Simulation summary

compound  space group  case  functional  remark  result
trigonal CsRbPtC2  P3m1  -  HSE06 hybrid DFT  doubtful  hole conductivity effective mass (directional harmonic mean) 0.427 m₀
HfSn4Se10  P-3m1  -0.75% biaxial strain in the (0001) plane  r2SCAN+D3(BJ)  -  hole conductivity effective mass (directional harmonic mean) 0.311 m₀; ΔE vs. the undeformed cell 1.333 meV per atom; avg. in-plane stress (+ = tension) -1.058 GPa
orthorhombic InAlSbAs  Pmm2  at the lattice parameters of InGaSbAs  DFT (PBEsol)  -  hole conductivity effective mass (directional harmonic mean) 0.074 m₀
trigonal CsKTeSe  P3m1  at the lattice parameters of CsRbTeSe  PBEsol+D3(BJ)  -  hole conductivity effective mass (directional harmonic mean) 1.785 m₀